Simulation summary

the reaction CCHCHCHCC* → CCHCHCHC* + C* on Rh(211) | r²SCAN+rVV10//rev-vdW-DF2 (remark: not checked against measurements; the slab's lower magnetic state isn't used) | reaction energy relative to isolated adsorbed species, without coadsorbate interactions: -0.75 eV
SnO2 (P42/mnm) with Ta on 2.08% of the Sn sites (5.7×10²⁰ cm⁻³), periodic array of neutral dopants, at the undoped r2SCAN lattice, no spin-orbit coupling | DFT (r2SCAN) (remark: the same calculation in HSE06 missed its lab check) | E$_{F}$ − E$_{V}$: 2.718 eV | blue shift of the absorption edge: 1.060 eV | electron conductivity effective mass: 0.350 m_0 | bare free-carrier plasmon energy: 1.50 eV
LaF$_{3}$(0001) facet, ligand transfer F* + AlCl(CH3)2 → Cl* + AlF(CH3)2, which hands Cl to a top La atom (originally bonded to 9 F), 1.33 nm² cell | r²SCAN+rVV10 (remark: the saddle may be that of another motion) | ZPE correction to E$_{a}$ (from the adsorbed state): -0.01 eV | zero-point contribution to the energy of the transition state above the separated reactants: 0.05 eV
CH$_{3}$CH$_{2}$C(O)CCCHCHCH adsorbed on the Mo(321) surface | RPBE//rev-vdW-DF2 (remark: the same calculation in rev-vdW-DF2 missed its lab check) | energy of formation from CH$_{4}$(g), H$_{2}$O(g) and H$_{2}$(g): 8.04 eV
monoclinic hafnium oxide (space group P2$_{1}$/c), Ti$_{\mathrm{i}}$, net spin 0 μB at charge +2 and 1 μB at charge +1 | HISS (remark: the spin is unsure; a lower electronic state was found; the host also self-traps holes; such values missed their lab check) | emission FWHM at 0 K for hole capture in charge state +1: 0.51 eV
the reaction Si2H6* + Cl* → SiH3SiH2* + HCl* on Si-terminated PtSi(011) (axes b < a < c) | RPBE//rev-vdW-DF2 (remark: only an estimate, as no saddle converged) | activation energy relative to the separately adsorbed reactants: 0.91 eV
the reaction MoOI4* → MoOI3* + I* on Si-terminated Mo3Si(110) | RPBE//rev-vdW-DF2 (remark: this method puts whole depositions too far uphill) | reaction energy relative to isolated adsorbed species, without coadsorbate interactions: -0.79 eV
a-Si$_{3}$N$_{4}$ with 4.3 NH$_{2}$/nm² and 4.3 NH/nm², reaction N-H* + SiMe2(nBu)(NMe2) → N-SiMe2(nBu)* + HNMe2 (SiMe2(nBu)(NMe2) = butyl(dimethylamino)dimethylsilane), 2.33 nm² cell, gas at 10 Pa | transition-state theory on optB88-vdW//r²SCAN+rVV10 (remark: r2SCAN+rVV10 missed its lab check on sticking probabilities; its edge-sharing tetrahedra may be unusually reactive; one patch of a glass that a learned potential made; the slab has a lower form) | log10 of the net rate per site in s⁻¹ at 150 °C, ignoring competing reactions: -8.4 | log10 of the net rate per site in s⁻¹ at 250 °C, ignoring competing reactions: -7.6 | log10 of the net rate per site in s⁻¹ at 350 °C, ignoring competing reactions: -7.0 | log10 of the net rate per site in s⁻¹ at 450 °C, ignoring competing reactions: -6.5
ruthenium (Ru) (space group Fm$\bar{3}$m), Sn on Ru's site at the intrinsic stacking fault on (111) | r²SCAN (VASP) (remark: this method missed its lab check; the reference site may not be converged) | change in fault energy per 1% of sites, estimated for a dilute random solid solution: 35.8 mJ/m²
amorphous SiO$_{2}$ with 4.1 OH/nm², H2 adsorbed on a full inhibitor layer of trimethoxy(phenyl)silane (bound by SiPh(OMe)3 + H* → SiC8H11O2* + CH4O; 2.1 per nm²), 1.45 nm² cell | rev-vdW-DF2//r²SCAN+rVV10 (remark: r2SCAN+rVV10 missed its lab check on layers' densities and losses; one patch of a glass that a learned potential made; the slab has a lower form) | molecular E$_{ads}$, negative for exothermic adsorption: -0.05 eV
c-silicon, H$_{\mathrm{i}}$, net spin 1 μB at charge 0 and 0 μB at charge -1, in a metastable form at charge 0 | DD-r²SCAN (remark: one charge is never the lowest (negative U); such values missed their lab check) | 0 K emission peak width (FWHM) for capture of a CBM electron by the 0 charge state: 0.15 eV | emission FWHM at 0 K for hole capture in charge state -1: 0.13 eV
reaction of H$_{3}$PO$_{4}$ with the arsenic-doped oxide model cluster Si(OH)$_{3}$-OAs(OH)$_{2}$ in water that breaks the Si–O bond, 3 further explicit waters, etchant at 1 mol/L, associative path | ωB97M-V/SMD//B3LYP-D4 (remark: this method missed its lab check) | gas-phase electronic energy term in the Gibbs free energy barrier ΔG‡ at 25 °C: -128.5 kJ/mol | continuum solvation term of the activation Gibbs energy ΔG‡ at 25 °C: 116.6 kJ/mol | ΔZPVE term in ΔG‡ (25 °C): 12.4 kJ/mol | ΔH$_{therm}$ contribution to ΔG‡(25 °C): -4.7 kJ/mol | entropy correction (-TΔS) to the Gibbs activation energy at 25 °C: 67.9 kJ/mol
Cu(100), with half a layer of Cl in fourfold hollows (c(2×2)), reaction Cl* + BuSH → SBu* + HCl (BuSH = butanethiol), 1.01 nm² cell, gas at 10 Pa | transition-state theory on optB88-vdW//r²SCAN+rVV10 (remark: r2SCAN+rVV10 missed its lab check on sticking probabilities) | log10 of the net rate per site in s⁻¹ at 150 °C, ignoring competing reactions: -9.3 | log10 of the net rate per site in s⁻¹ at 250 °C, ignoring competing reactions: -7.8 | log10 of the net rate per site in s⁻¹ at 350 °C, ignoring competing reactions: -6.7 | log10 of the net rate per site in s⁻¹ at 450 °C, ignoring competing reactions: -5.9
OH-terminated m-ZrO$_{2}$($\bar{1}$11) (4.5 bridging OH nm⁻²), surface O atom (bonded to 3 Zr, and to Zr of the adsorbate; 0.9 Å below the adsorbate-free surface's top heavy atom) beside the adsorbed product of the step O-H* + Zr(NMe2)4 → O-Zr(NMe2)3* + HNMe2, coverage 0.75 per nm² | r²SCAN ΔSCF on r²SCAN+rVV10 geometries (remark: its lab check passed, but had no case like this; the product may have lower forms) | E$_{B}$(O 1s) (adsorbate-free surface E$_{vac}$ = 0, calibrated to one experimental line): 534.57 eV | O 1s chemical shift referenced to the substrate's own O 1s line: -0.09 eV | initial-state component of the O 1s binding energy shift with respect to the substrate line: -0.02 eV | ΔBE_final(O 1s) vs. substrate peak: -0.07 eV
parallel BN bilayer along the Ab Bc → Ab Ca sliding path, at +4% biaxial strain, sites lettered from the bottom, anions in capitals | r²SCAN+rVV10 (remark: not checked against measurements) | ideal interlayer shear strength: 306 MPa | 2D elastic stiffness constant C$_{11}$ of the monolayer: 232.9 N/m | 2D elastic stiffness constant C$_{12}$ of the monolayer: 25.3 N/m
InP (space group F-43m) doped with Mg to 1.2×10²¹ cm⁻³ (6.25% substitution of In), periodic array of neutral dopants, at the undoped r2SCAN+rVV10 lattice, no spin-orbit coupling | HSE06 on r²SCAN geometries (remark: this method missed its lab check) | computed bandgap shift upon doping, measured between the host-like band edges: 0.085 eV